transition-state theory on r²SCAN+rVV10 predicts that a single Zn adatom at a close-packed step of Cu(100) (remark: this method missed its lab check on barriers) has a ledge-diffusion hop rate per path along the step bottom at 25 °C of 2.2e+07 s⁻¹, a ledge-diffusion hop rate per path along the step bottom at 100 °C of 2.4e+08 s⁻¹, a ledge-diffusion hop rate per path along the step bottom at 250 °C of 3.8e+09 s⁻¹ and a ledge-diffusion hop rate per path along the step bottom at 400 °C of 1.7e+10 s⁻¹.
transition-state theory on r²SCAN+rVV10 with PBEsol's prefactor gives one Nb adatom at the A step of Pt(111), the step with a square microfacet (remark: this method missed its lab check on barriers; the adatom is metastable, as it's lower once it enters or rearranges the surface; the program warned about an electronic state; the slab's magnetism may be an artefact) a ledge-diffusion hop rate per path along the step bottom at 25 °C of 0.00019 s⁻¹, a ledge-diffusion hop rate per path along the step bottom at 100 °C of 0.38 s⁻¹, a ledge-diffusion hop rate per path along the step bottom at 250 °C of 2200 s⁻¹ and a ledge-diffusion hop rate per path along the step bottom at 400 °C of 260000 s⁻¹.
transition-state theory on RPBE with r²SCAN+rVV10's prefactor predicts that an adsorbed In monomer at a type-B step (triangular microfacet) on Al(111) (remark: the same calculation in r2SCAN+rVV10 missed its lab check on barriers) has a ledge-diffusion hop rate per path along the step bottom at 25 °C of 4.4e+08 s⁻¹, a ledge-diffusion hop rate per path along the step bottom at 100 °C of 2.3e+09 s⁻¹, a ledge-diffusion hop rate per path along the step bottom at 250 °C of 1.5e+10 s⁻¹ and a ledge-diffusion hop rate per path along the step bottom at 400 °C of 4.2e+10 s⁻¹.
transition-state theory on r²SCAN+rVV10 predicts that one Bi adatom at the A step of Os(0001), the step with a square microfacet (remark: this method missed its lab check on barriers) has a ledge-diffusion hop rate per path along the step bottom at 25 °C of 280 s⁻¹, a ledge-diffusion hop rate per path along the step bottom at 100 °C of 27000 s⁻¹, a ledge-diffusion hop rate per path along the step bottom at 250 °C of 5.2e+06 s⁻¹ and a ledge-diffusion hop rate per path along the step bottom at 400 °C of 9.5e+07 s⁻¹.
transition-state theory on RPBE with PBEsol's prefactor predicts that an Ag monomer at a close-packed step on Rh(100) (remark: the same calculation in r2SCAN+rVV10 missed its lab check on barriers) has a ledge-diffusion hop rate per path along the step bottom at 25 °C of 3.3e+08 s⁻¹, a ledge-diffusion hop rate per path along the step bottom at 100 °C of 2e+09 s⁻¹, a ledge-diffusion hop rate per path along the step bottom at 250 °C of 1.6e+10 s⁻¹ and a ledge-diffusion hop rate per path along the step bottom at 400 °C of 5.1e+10 s⁻¹.
transition-state theory on r²SCAN+rVV10 with PBEsol's prefactor gives an adsorbed Ta monomer at a type-B step (triangular microfacet) on Hf(0001) (remark: this method missed its lab check on barriers; the adatom is metastable, as it's lower once it enters or rearranges the surface; the slab's magnetism may be an artefact; only a scale, as the barrier is under 3 kT) a ledge-diffusion hop rate per path along the step bottom at 400 °C of 1.5e+11 s⁻¹.
transition-state theory on r²SCAN+rVV10 with RPBE's prefactor predicts that one Zn adatom at the A step of Co(0001), the step with a square microfacet (remark: this method missed its lab check on barriers; only a scale, as the barrier is under 3 kT) has a ledge-diffusion hop rate per path along the step bottom at 400 °C of 2.1e+11 s⁻¹.